First-principles data

otherwise H-covered Ge(110), reaction CH3* + H* → CH4(g) (recombinative desorption) at two top atoms that face each other across a trough (Ge-CH3 and Sn-H), 1.36 nm² cell
functional: RPBE//r2SCAN+rVV10
remark: not checked against measurements
energy change of reaction, final state = separated products: 0.10 eV
pre-desorption reaction energy (to adsorbed products): 0.21 eV
energy needed to release the adsorbed product into the gas phase: -0.11 eV

a-SnO$_{2}$, reaction Sn-O + HCl → Sn-Cl + H-O of one molecule with one Sn-O bond, for one 1.92 Å Sn–O bond chosen for its low-energy transition state, attacked Sn coordinated by 6 O, leaving O by 2 Sn, Sn–O–Sn angle 140°
functional: r2SCAN on r2SCAN+rVV10 geometries
remark: the same calculation in r2SCAN+rVV10 missed its lab check on reaction energies; a learned potential made the glass; other bonds change too; the search is unsure in glasses with a metal; the molecule falls apart with no barrier; the attacked bond doesn't fully break
energy of reaction from the separated gas molecule and glass, negative when energetically favored: 0.07 eV

HCHO(a) → HCO(a) + H(a) on Ru(0001) precovered with 1.3 hexafluoroacetylacetonato ligands/nm², 1.59 nm² cell, hfac: hexafluoroacetylacetonate
functional: r2SCAN+rVV10//rev-vdW-DF2
remark: not checked against measurements
reaction energy with each species adsorbed separately: -0.44 eV

*CH$_{3}$OH → *CH$_{3}$O + *H on Mo(110) predosed with oxygen to 10.7 atoms nm⁻², slab area 1.12 × 10⁻¹⁴ cm² per cell
functional: RPBE//rev-vdW-DF2
remark: not checked against measurements; the layer rearranges into a lower form than its reference; the layer has a lower arrangement that the search missed
reaction energy with each species adsorbed separately: -1.03 eV

amorphous CaMgSi2O6, reaction Ca-O + HF → Ca-F + H-O of one molecule with one Ca-O bond, at one 2.36 Å bond picked as typical, with the attacked Ca bonded to 6 O, and the leaving O to 1 Si, 1 Mg and 1 Ca at angles of 104° and 129° to the bond
functional: r2SCAN+rVV10
remark: this method missed its lab check on reaction energies; a learned potential made the glass; other bonds change too; the search is unsure in glasses with a metal; the attacked bond doesn't fully break
energy of reaction from the separated gas molecule and glass, negative when energetically favored: -0.25 eV

bond-breaking step that turns adsorbed CH$_{3}$CH(CH$_{2}$)O into adsorbed CH$_{3}$CHCH$_{2}$ plus oxygen adatom on Si/Ti-terminated Ti$_{5}$Si$_{3}$(0001)
functional: r2SCAN+rVV10//rev-vdW-DF2
remark: not checked against measurements; run without spin, with rev-vdW-DF2's change with spin added; the program warned about an electronic state; an adsorbed atom has sunk below the surface
reaction energy with each species adsorbed separately: -2.58 eV

a-GeSe, reaction Ge-Ge + CH3OH → Ge-OCH3 + H-Ge of one molecule with one Ge-Ge bond, at one 2.55 Å bond selected for low transition-state energy, attacked Ge coordinated by 1 Se and 3 Ge, leaving Ge by 3 Se and 1 Ge, its other bonds at 110°, 110° and 127° to the breaking bond
functional: rev-vdW-DF2 on r2SCAN+rVV10 geometries
remark: the same calculation in r2SCAN+rVV10 missed its lab check on reaction energies; a learned potential made the glass; other bonds change too
energy of reaction from the separated gas molecule and glass, negative when energetically favored: 0.89 eV

otherwise H-covered 3C-SiC(001)-2×1, reaction H(g) + CH3* → CH4(g) (abstraction by a radical) at a surface Si atom, a neighbouring Si bears H, 1.52 nm² cell
functional: r2SCAN+rVV10
remark: not checked against measurements
energy of reaction between isolated reactants and isolated products: -1.27 eV
reaction energy from separated reactants to adsorbed products, before desorption: -1.37 eV
energy needed to release the adsorbed product into the gas phase: 0.10 eV

the reaction hfac* + NH3* → Hhfac* + NH2* on Rh(100), Hhfac: hexafluoroacetylacetone (enol), hfac: hexafluoroacetylacetonate
functional: r2SCAN+rVV10//rev-vdW-DF2
remark: not checked against measurements
reaction energy with each species adsorbed separately: -0.22 eV

elementary step CH$_{3}$N(CH$_{3}$)CH$_{2}$C(CH$_{3}$)O* + * → CH$_{3}$CCH$_{2}$N(CH$_{3}$)CH$_{3}$* + O* on Ni$_{2}$Al$_{3}$(10$\bar{1}$1) with Al termination
functional: r2SCAN+rVV10//rev-vdW-DF2
remark: not checked against measurements
reaction energy with each species adsorbed separately: -1.47 eV

hydroxylated α-Al$_{2}$O$_{3}$ (0001) with a bridging OH density of 15.3 nm⁻², reaction O-H* + TaF5 → O-TaF4* + HF (first ligand exchange), simulation box cross-sectional area: 1.37 nm2
functional: rev-vdW-DF2//r2SCAN+rVV10
remark: not checked against measurements
E(separated products) − E(separated reactants): -1.35 eV
reaction energy from isolated reactants to adsorbed products (before desorption): -2.05 eV
energy change on desorption of the product molecule (adsorbed → gas): 0.70 eV

H/Ge(111) at a coverage of one H on every top-layer Ge atom, etch step (*Ge)GeF3 + H2O(g) → *GeH + GeF3(OH)(g) (H2O breaking the last Ge-Ge back bond; once the site has reacted with 2 HF), simulation box with 1.25 nm² in-plane area
functional: r2SCAN+rVV10
remark: not checked against measurements; may include the relief of strain in an etched pit
E(separated products) − E(separated reactants): 0.35 eV
reaction energy from separated reactants to adsorbed products: -0.08 eV
energy required to desorb the volatile reaction product: 0.44 eV

elementary step AlCl₃* + * → AlCl₂* + Cl* on NiAl(100) with Al termination
functional: r2SCAN+rVV10//rev-vdW-DF2
remark: this method puts whole depositions too far uphill
reaction energy with each species adsorbed separately: 0.01 eV

reaction Ta((CH3)3CN)(N(CH3)2)3(NH)* → Ta((CH3)3CN)(N(CH3)2)2(NH)* + N(CH3)2* on N-terminated ε-TaN(10-11)
functional: r2SCAN+rVV10//rev-vdW-DF2
remark: this method puts whole depositions too far uphill
reaction energy with each species adsorbed separately: -1.45 eV

conversion of surface-bound cyclo[CCHCH$_{2}$CH$_{2}$CHCHCH$_{2}$CH] to cyclo[CCH$_{2}$CH$_{2}$CHCCHCH$_{2}$CH] by O adatoms, with OH* as co-product, on Pt(111)
functional: r2SCAN+rVV10//rev-vdW-DF2
remark: not checked against measurements
reaction energy with each species adsorbed separately: -0.18 eV

the reaction CuI* + Al* → AlI* + Cu* on Al/Cu-terminated θ-CuAl2(101)
functional: optB88-vdW//rev-vdW-DF2
remark: this method puts whole depositions too far uphill
reaction energy with each species adsorbed separately: 0.05 eV

hydroxylated (101) surface of α-cristobalite SiO$_{2}$, 4.9 OH nm⁻², all single silanols, reaction O-GaEt2* + OH → O-GaEt(OH)* + Et (ligand's substitution by a radical; following O-H* + GaEt3 → O-GaEt2* + C2H6; the grafted Ga is bonded to one O and one OH of the surface), slab model with a 1.63 nm² lateral cell
functional: ωB97M-V//r2SCAN+rVV10 with a CCSD(T) cluster correction
remark: not checked against measurements
energy of reaction between isolated reactants and isolated products: -1.60 eV
reaction energy from separated reactants to adsorbed products, before desorption: -1.88 eV
energy needed to release the adsorbed product into the gas phase: 0.27 eV

reaction HfHCpN* → HfH(Cp)* + N* on Hf/N-terminated HfN(100)
functional: rev-vdW-DF2
remark: this method puts whole depositions too far uphill
reaction energy with each species adsorbed separately: 2.53 eV

H/Si(111) at a coverage of one H on every top-layer Si atom, etch step (*Si)2SiI2 → the surface without it + SiI2(g) (SiI2 leaving; once the site has reacted with 1 HI), simulation box with 1.15 nm² in-plane area
functional: rev-vdW-DF2//r2SCAN+rVV10
remark: not checked against measurements; the product is barely a minimum
reaction energy to the pre-desorption adsorbed state: 2.02 eV

($\bar{1}$11) surface of monoclinic HfO$_{2}$, hydroxylated with 2.3 terminal and 2.3 bridging OH per nm², reaction O-H* + ZrBr4 → O-ZrBr3* + HBr (first ligand exchange), simulation box cross-sectional area: 1.31 nm2
functional: r2SCAN+rVV10
remark: not checked against measurements
reaction energy ΔE at the best site sampled, with reactants and products at infinite separation: -1.80 eV

the reaction Ti(CH3)2Cp2* + H* → Ti(CH3)Cp2* + CH4* on Si-terminated TiSi(210) (axes b < c < a)
functional: r2SCAN+rVV10//rev-vdW-DF2
remark: this method puts whole depositions too far uphill
reaction energy with each species adsorbed separately: -0.93 eV

the reaction SiH3Cl* → SiH3* + Cl* on Si-terminated C54-TiSi2(111) precovered with 3.7 N(CH3)2 per nm², 1.36 nm² cell
functional: RPBE//rev-vdW-DF2
remark: not checked against measurements; an adsorbed state may be short-lived; it may split as it lands
reaction energy with each species adsorbed separately: 0.48 eV

*CHCHCCHCH → *CHCHCCHC + *H over Ir(100)
functional: optB88-vdW//rev-vdW-DF2
remark: not checked against measurements
reaction energy with each species adsorbed separately: 0.48 eV

reaction Ru(tmm)(CO)2* → Ru(CO)2* + tmm* on Al/Ru-terminated RuAl(110), tmm: trimethylenemethane
functional: RPBE//rev-vdW-DF2
remark: this method puts whole depositions too far uphill
reaction energy with each species adsorbed separately: -0.05 eV